According to B3LYP-D4/C-PCM, the transition state for acid hydrolysis of the Cd-Se bond of Cd(OH)(H₂O)₂-SeH (a CdSe cluster model) by H₃O⁺ in water (3 further explicit waters, etchant at 1 mol/L, hydrolysis; at this point: 2 Cd-O bonds form and Cd-Se breaks) (remark: a structure keeps a stray imaginary mode) has a Cd–Se distance to the leaving group of 3.395 Å and an absolute value of the imaginary frequency of 63 cm-1.